| Crystal | Symmetry | Method | Mean lattice thermal conductivity at 300 K [W/(m K)] | Lattice thermal conductivity across the c axis at 300 K [W/(m K)] | Lattice thermal conductivity along the c axis at 300 K [W/(m K)] | Mean lattice thermal conductivity at 300 K with a single isotope of each element [W/(m K)] | experiment |
|---|---|---|---|---|---|---|---|
| K$_2$Mg$_2$AsBi | #99 | PET-OMat-S (machine-learned potential) | 1.484 | 1.898 | 0.655 | 1.493 | - |
| delafossite AgAlO2 | R-3m | PET-OMat-S (machine-learned potential) | 34.90 | 36.38 | 31.93 | 35.35 | - |
| 2H-zinc sulfide | - | PET-OMAD-S (machine-learned potential) | 41.80 | 41.55 | 42.30 | 47.76 | ZnS (cubic, F-43m): thermal conductivity = 27 W/(m K) (single crystal, undoped); ZnS (sphalerite, F-43m): thermal conductivity = 26.6 W/(m K); ZnS (wurtzite, P63mc): thermal conductivity = 27 W/(m K) (in the basal plane) |
| calcite calcium carbonate | #167 | DFT (PBEsol) | 2.932 | 2.936 | 2.924 | 2.940 | thermal conductivity = 4.5 W/(m K) (calcite, ceramic, 298 K), thermal conductivity = 4.64 W/(m K) (in the basal plane, 273 K), thermal conductivity = 5.52 W/(m K) (along c, 273 K) |